substrate-free ultrathin film of anatase-type TiO2 (parent space group I41/amd, (101) orientation, 6 cation layers), 2×1, bare, 1 Ce for Ti per cell (39 Å²), dopants in the topmost cation layer
functional: r²SCAN+rVV10
remark: not checked against measurements; the k-mesh can miss a band edge
IE (dopant-side face): 6.21 eV
IE (face away from the dopants): 7.69 eV
electron affinity χ on the dopant side: 3.96 eV
depth of the conduction band minimum below the vacuum level of the far face: 5.43 eV
calculated energy band gap (counting any surface states): 2.25 eV

Pca2_1 HfO2 (111) slab in vacuum (3 cation layers), P ∥ c, 4 × (O → 2 F) per face, 45 Å² cell
functional: HSE06 on r²SCAN+rVV10 geometries
remark: not checked against measurements; it may have no barrier to the lower form; only metastable; the k-mesh can miss a band edge
ionization energy (IE) of the surface toward which the polarization points: 10.43 eV
IP (P⁻ surface): 11.13 eV
χ (P⁺ surface): 4.00 eV
χ (P⁻ surface): 4.71 eV
calculated energy band gap (counting any surface states): 6.42 eV

freestanding (112)-oriented tetragonal Hf0.5Zr0.5O2 (P42/nmc) thin film with a thickness of 8 cation layers, indexing cell 3.6 × 3.6 × 5.2 Å, alternate-plane Hf/Zr order, substitution per face: 1 × (2 Cl for one O) per 37 Å²
functional: r²SCAN+rVV10
remark: the same calculation in HSE06 missed its lab check; it may have no barrier to the lower form; only metastable; the k-mesh can miss a band edge
ionisation potential from the bulk valence band maximum at the higher-vacuum-level face: 9.32 eV
bulk-referenced IP of the surface with the lower vacuum energy: 9.21 eV

(10-10)-cut slab of B4 (wurtzite, P63mc) AlN with 6 cationic layers and vacuum on both sides, 3×2, bare, 1 In for Al per cell (92 Å²), dopants in the topmost cation layer
functional: one-shot HSE06 on r²SCAN+rVV10 orbitals and geometries
remark: not checked against measurements; the k-mesh can miss a band edge
IE (dopant-side face): 6.29 eV
IE (face away from the dopants): 6.46 eV
electron affinity χ on the dopant side: 3.25 eV
depth of the conduction band minimum below the vacuum level of the far face: 3.42 eV
calculated energy band gap (counting any surface states): 3.04 eV

Pca2_1 Hf0.5Zr0.5O2 (100) slab in vacuum (6 cation layers), P ∥ c, alternating Hf/Zr planes, 1×2 supercell, unpassivated, 1 Ca_Hf + 1 V_O per 51 Å² cell, dopants in the subsurface cation layer of the face with the lower pre-doping vacuum level
functional: r²SCAN+rVV10
remark: not checked against measurements; includes a move of the O vacancy to the surface; the k-mesh can miss a band edge
vacuum level minus VBM at the face whose vacuum level was higher before doping: 7.59 eV
IE at the face with the lower vacuum level in the undoped film: 7.28 eV
electron affinity at the face with the higher vacuum level before doping: 3.43 eV
χ at the face whose vacuum level was lower before doping: 3.13 eV
calculated energy band gap (counting any surface states): 4.16 eV

free-standing rutile (P42/mnm) TiO2(110) slab with 6 cation layers, Al,F co-doped 2×1 cell, 1 Al on Ti and 1 F on O per 38 Å² cell, bare, dopants in the outermost cation layer
functional: one-shot HSE06 on r²SCAN+rVV10 orbitals and geometries
remark: not checked against measurements; the k-mesh can miss a band edge
IE (dopant-side face): 8.19 eV
IE (face away from the dopants): 8.27 eV

free-standing (001) slab of monoclinic (P21/c) ZrO2 with 6 cation layers, (2×1) surface supercell, unpassivated, 2 Ga_Zr + 1 V_O per 54 Å², dopants in the central layers
functional: r²SCAN+rVV10
remark: not checked against measurements; the doped film is only metastable; the k-mesh can miss a band edge
ionisation energy on the higher-vacuum-level side: 8.09 eV
ionization energy of the surface with the lower vacuum level: 8.02 eV
electron affinity (EA) at the higher-vacuum-level face: 3.92 eV
electron affinity relative to the lower of the film's two vacuum levels: 3.86 eV
calculated energy band gap (counting any surface states): 4.16 eV

free-standing (001) slab of monoclinic (P21/c) Hf0.5Zr0.5O2 with 6 cation layers, 2×1 lateral cell, Hf and Zr alternating plane by plane, bare surfaces, 2 Sc on Hf sites and 1 O vacancy per 53 Å² cell, dopants in the second cation layer in from the face with the lower vacuum level before doping
functional: one-shot HSE06 on r²SCAN+rVV10 orbitals and geometries
remark: not checked against measurements; the k-mesh can miss a band edge
vacuum level minus VBM at the face whose vacuum level was higher before doping: 8.88 eV
IE at the face with the lower vacuum level in the undoped film: 8.83 eV
electron affinity at the face with the higher vacuum level before doping: 3.84 eV
χ at the face whose vacuum level was lower before doping: 3.80 eV
calculated energy band gap (counting any surface states): 5.03 eV

a free-standing (100) film of 6 cation layers cut from polar orthorhombic (Pca21) HfO2, polar axis c, 1×2 cell, bare, doped with 2 Lu for Hf and 1 O vacancy per 51 Å² cell, dopants in the middle layers
functional: r²SCAN+rVV10
remark: not checked against measurements; the doped film is only metastable; the k-mesh can miss a band edge; 4f levels left out
ionisation energy on the higher-vacuum-level side: 7.67 eV
ionization energy of the surface with the lower vacuum level: 7.30 eV
electron affinity (EA) at the higher-vacuum-level face: 3.78 eV
electron affinity relative to the lower of the film's two vacuum levels: 3.41 eV
calculated energy band gap (counting any surface states): 3.89 eV

a free-standing (100) film of 6 cation layers cut from polar orthorhombic (Pca21) ZrO2, polar axis c, 1×2 cell, bare, doped with 2 In for Zr and 1 O vacancy per 51 Å² cell, dopants in the second cation layer
functional: one-shot HSE06 on r²SCAN+rVV10 orbitals and geometries
remark: not checked against measurements; the k-mesh can miss a band edge
IE (dopant-side face): 8.52 eV
IE (face away from the dopants): 8.34 eV
electron affinity χ on the dopant side: 3.60 eV
depth of the conduction band minimum below the vacuum level of the far face: 3.42 eV
calculated energy band gap (counting any surface states): 4.92 eV

4-cation-layer free-standing (001) slab of α-PbO2-structured GeO2 (Pbcn), Miller indices referred to a 4.3 × 5.3 × 4.8 Å cell, clean surface
functional: one-shot HSE06 on r²SCAN+rVV10 orbitals and geometries
remark: not checked against measurements; the k-mesh can miss a band edge
mean ionization potential (IP) of the top and bottom surfaces: 10.02 eV
calculated energy band gap (counting any surface states): 4.71 eV

Pca2_1 ZrO2 (100) slab in vacuum (6 cation layers), c is the polar axis, 1×2 cell, bare, 1 Be substituting Zr plus 1 missing O per 51 Å² cell, in the film's middle layers
functional: r²SCAN+rVV10
remark: not checked against measurements; the doped film is only metastable; the k-mesh can miss a band edge
ionisation energy on the higher-vacuum-level side: 7.58 eV
ionization energy of the surface with the lower vacuum level: 7.37 eV
electron affinity (EA) at the higher-vacuum-level face: 3.77 eV
electron affinity relative to the lower of the film's two vacuum levels: 3.56 eV
calculated energy band gap (counting any surface states): 3.81 eV